First-principles data

Calculations on ThCl2 (P-3m1) with r2SCAN+rVV10, from the optical spectrum yield an ωp,intra of 3.33 eV.